Calculated properties

Nb3S4 (P63/m) by DFT (PBEsol) => length of lattice vector a 9.538 angstrom, lattice constant c 3.341 angstrom; vs measured: a = 9.583, c = 3.376 Å (hexagonal)
TiMo7N8 (P-6m2), C substituting for N (site 4 of 4), 12.5% C by DFT (r2SCAN) => length of lattice vector a 2.856 angstrom, lattice constant c 22.71 angstrom, doped-site bond distance d_avg, averaged over the 6 nearest neighbours 2.162 angstrom, ΔV/V (per-atom volumes) 0.899 %
Zn3Al (P4/mmm), Cu substituting for Zn (next to 4 Al and 8 Zn), 1 in 24 by DFT (r2SCAN) => length of lattice vector a 2.768 angstrom, lattice constant c 7.672 angstrom, doped-site bond distance d_avg, averaged over the 12 nearest neighbours 2.716 angstrom, ΔV/V (per-atom volumes) -0.908 %
Br3Cl3Rb2Zr (Fmm2) by DFT (r2SCAN) => ΔHf -2.13 eV/atom
ordered Ba0.5Ca0.5 (R-3m), neutral interstitial krypton atom (Kr_i), 32-atom simulation cell, Ca-rich chemical potentials by DFT (r2SCAN) => E_f 1.75 eV
MoO6V2 (P42/mnm) by DFT (PBEsol) => ΔHf -2.28 eV/atom
BaCuPdSb2 (P4/nmm), neutral interstitial carbon atom (C_i), 30-atom cell, μi = μi(pure element) by SevenNet-l3i5 (machine-learned potential) => E_f 2.74 eV
AgBPt2 (P21/m) by HSEsol => calculated energy gap 0.00 eV
AuCu8, (101) film, about 10 Å thick ({311} on the underlying cubic axes), with Ag for the outermost Cu by DFT (r2SCAN) => DOS within ~0.2 eV of EF 0.285 states/eV per atom
PoS2 (Fm-3m) by DFT (r2SCAN) => calculated energy gap 0.00 eV
AgAu5 (P4/mmm), neutral interstitial carbon atom (C_i), 24-atom simulation cell, Ag-rich chemical potentials by MACE-MPA-0 (machine-learned potential) => E_f 4.20 eV
L10 FeNi (110) surface, film 7.0 angstroms in thickness by DFT (PBEsol) => mean NN distance 2.444 angstrom, vertical distance between the film's topmost and bottommost nuclei 5.277 angstrom, shortest interatomic distance d_min 2.432 angstrom
Ir2MgSc3 (110) surface (P4/mmm), film 8.8 angstroms in thickness by rev-vdW-DF2 (remark: doubtful) => DOS within ~0.2 eV of EF 0.832 states/eV per atom
Br5Li2Mn (Cm) by LDA+U => largest single-site spin moment (m_max) 4.039 μ_B
LiO3Ru (C2/m), nitrogen substitutional on oxygen (N_O) (site 2 of 2), with 5.56% nitrogen by DFT (PBEsol) => length of lattice vector a 4.959 angstrom, unit-cell parameter b 8.649 angstrom, lattice constant c 4.954 angstrom, ΔV/V (per-atom volumes) 1.841 %
CsI3Zn (C2/m) by DFT (r2SCAN) => ΔHf -1.31 eV/atom
Ag4CdGe2S7 (Cc), tellurium substitutional on sulfur (Te_S) (site 6 of 7), substituted fraction x = 1/14 by DD-r2SCANH => calculated largest energy gap near the Fermi level 2.050 eV, calculated energy gap between occupied and unoccupied states 2.050 eV
CsNaTiO3 (Cmcm), Ga substituting for Ti, 1 in 8 by DD-RSH-CAM (remark: doubtful) => calculated largest energy gap near the Fermi level 4.544 eV
La2SnO, (001) film, about 9 Å thick (on the ordered crystal's own axes), with Pr for the outermost La by DFT (r2SCAN) => DOS within ~0.2 eV of EF 1.297 states/eV per atom, DOS spin polarization near EF 80.66 %, largest single-site spin moment (m_max) 2.110 μ_B
Sc4HfPd5 (P4/mmm) by hybrid DFT (HSE06) => DOS within ~0.2 eV of EF 0.525 states/eV per atom
2H-molybdenum diselenide (P63/mmc), vanadium substitutional on molybdenum, with 12.5% vanadium by mBEEF (remark: doubtful: the moment doesn't fit the electron count, so bands are partly filled on this k-mesh) => total magnetic moment per cell 0.812 μ_B, largest single-site spin moment (m_max) 0.710 μ_B
V2Co3Ni (C2) by DFT (r2SCAN) (remark: doubtful) => DOS within ~0.4 eV of EF 0.998 states/eV per atom, DOS spin polarization near EF -30.82 %, largest single-site spin moment (m_max) 1.527 μ_B, alloy formation enthalpy from the Immm parent compounds VNi2 and VCo2 16 meV per atom
A15 AuTa3 by DFT (r2SCAN) => length of lattice vector a 5.216 angstrom; vs measured: a = 5.224 Å (A15)
ordered Mg0.5Cd0.5Se (11-20) surface (R-3m), film 3.9 angstroms in thickness by DFT (PBEsol) => E_vac − E_CBM 4.05 eV